LiSbO3 (lithium antimonate) (space group #161) by DD-r2SCANH with spin-orbit coupling → calculated VBM–CBM gap 4.96 eV
Zn2SeCl2 (space group #119) by r2SCAN+D4 → DOS effective mass of electrons m_de 0.29 m_0, closest approach in energy of the next band to the lowest conduction band in the vicinity of the CBM 1.85 eV, electron effective mass in the lightest direction 0.28 m_0, heaviest principal electron mass 0.33 m_0, vertical energy gap from the conduction band edge to the next band up 1.99 eV, valence-band DOS effective mass 5.75 m_0
La4Pt3 (space group #220) by a learned potential, Reuss's bound at 300 K, on a structure that the potential relaxed and DFT didn't → bulk modulus in the Reuss approximation at room temperature computed with a machine-learned force field 67.2 GPa
LiAu2Ga4 (space group #166) by a learned potential, Reuss's bound at 300 K, on a structure that the potential relaxed and DFT didn't → bulk modulus in the Reuss approximation at room temperature computed with a machine-learned force field 79.3 GPa
LiCaP (space group #129) by r2SCAN+rVV10 with independent particles and HSE06's gap → ion-clamped dielectric constant within the independent-particle approximation (IPA) 7.18, difference in optical absorption threshold between polarizations 0.53 eV, absorption coefficient at 589 nm 5.57 per μm
AuBi (space group #194) by DFT-PBEsol → ω_log 6.1 meV, clean-limit London penetration depth 30 nm, ξ_0 (clean limit) 881 nm, spread of SC gap Δ(k) over the FS 20 %, λ⟨ω²⟩ 36 meV²
Ca3HgO4 (space group #164) by r2SCAN+rVV10 → formation enthalpy -2.61 eV per atom
Ti7C3O5 (space group #156) by r2SCAN+rVV10, from the Fermi surface → ⟨ħω_p⟩ 3.51 eV
La4PtZn (space group #31) by r2SCAN with the coupling to phonons → electronic specific heat coefficient γ calculated with r2SCAN 30.89 mJ/(mol K²)
Cs2TeO4 (cesium tellurate) (space group #62) by DFT-HSE06 → calculated VBM–CBM gap 4.99 eV
CsInO2 (space group #194) by DFT-r2SCAN → magnetic moment 0.00 μB per atom
Tl2Se3Cl2 (space group C2) by r2SCAN+rVV10 → ε_s 14.5
KNaSe (space group #129) by r2SCAN+rVV10 → lowest optic-mode frequency ω_opt,min 83 cm^-1, frequency of the highest optical mode at the Γ point (LO–TO splitting included) 232 cm^-1, in-phase vibration frequency of K and its periodic replicas 105 cm^-1
Cu2TiGa (space group #225) by r2SCAN+rVV10 → volume per atom 13.1 A^3/atom
Ba7Ga2(PO4)6 (space group #146), window: 120 400 by DFT-r2SCAN → frequency of the most intense Raman mode in the 120–400 cm⁻¹ range 244 cm^-1, differential Raman cross-section per unit volume of the most intense peak between 120 and 400 cm⁻¹ 12.0 10⁻⁹ per cm and steradian, differential Raman cross-section per unit volume summed over all non-LO lines between 120 and 400 cm⁻¹ 83.6 10⁻⁹ per cm and steradian, integrated intensity of the strongest Raman peak between 120 and 400 cm⁻¹ relative to the whole spectrum 6 %, highest zone-centre vibrational wavenumber excluding the longitudinal-optical (LO) shift 1118 cm^-1
Rb2LiTeBr (space group #129) by DFT-r2SCAN → magnetic moment 0.00 μB per atom
Ca2Ga2As2S (space group #164) by DFT-r2SCAN → magnetic moment 0.00 μB per atom
Ba2SrBiP (space group #187) by r2SCANh → calculated VBM–CBM gap 1.31 eV
SnSiF6 (space group #1) by DFT-PBEsol → clamped-ion dielectric permittivity ε(∞) 2.57, lowest optical phonon frequency at Γ 66 cm^-1, frequency of the highest optical mode at the Γ point (LO–TO splitting included) 815 cm^-1, average frequency of the IR-active modes 76 cm^-1
CuInSi4As4 (space group #1) by DFT-HSE06 → calculated direct band gap 1.66 eV, ρ_calc 4.49 g/cm^3, E_hull (compound itself excluded from the hull) 43 meV/atom
LaScGe (space group #139) by r2SCAN+rVV10, from the Fermi surface → ⟨ħω_p⟩ 2.10 eV
SrCaPb2Te4 (space group P4/mmm) by DFT-r2SCAN → ρ_calc 6.22 g/cm^3, E_hull (compound itself excluded from the hull) 10 meV/atom, cohesive energy 3.56 eV per atom
LiCaAl6 (space group #225) by DFT-r2SCAN → ρ_calc 2.41 g/cm^3, E_hull (compound itself excluded from the hull) 107 meV/atom, cohesive energy 3.23 eV per atom, DOS at E_F 0.27 per eV per atom
CaCl2-type calcium bromide, temperature: 300 by r2SCAN+rVV10 → lattice thermal conductivity along the most conductive direction at room temperature (BTE, r2SCAN) 1.72 W/m-K, isotopically pure average lattice thermal conductivity at room temperature (r2SCAN, BTE) 1.58 W/m-K, τ_4ph⁻¹/τ_tot⁻¹ for heat-carrying modes (r2SCAN-BTE, T = 300 K) 23 %, phonon mean free path at 50% cumulative lattice thermal conductivity at room temperature (BTE, r2SCAN) 7.1 nm